First-principles data

Calculations on an extra Cu atom in organosilicate glass (SiCOH) with one methyl group to each Si (charge +1, mean over cells) with HSE06 on r²SCAN geometries (remark: not checked against measurements; the glass is a bond-switching model; a saddle is unconfirmed) yield a barrier to migrate 10 Å from its lowest site of 0.84 eV.
Calculations on an added Li atom in a-SiCN:H (H content 21 at.%) (charge state 0, averaged over cells) with HSE06 on r²SCAN geometries (remark: not checked against measurements; the glass is a bond-switching model; charge or spin leaves the guest in some cells; the guest binds to a flaw of the glass in some cells) yield a barrier to migrate 10 Å from its lowest site of 1.29 eV.
With HSE06 on r²SCAN geometries, we obtain for an extra Li atom in organosilicate glass (SiCOH) with one methyl group to each Si (charge +1, mean over cells) (remark: not checked against measurements; the glass is a bond-switching model) a barrier to migrate 10 Å from its lowest site of 0.89 eV.
With HSE06 on r²SCAN geometries, we obtain for an extra Ga atom in amorphous SiO2 of ordinary density, built by bond switching (charge +1, mean over cells) (remark: not checked against measurements; the glass is a bond-switching model) a barrier to migrate 10 Å from its lowest site of 0.61 eV.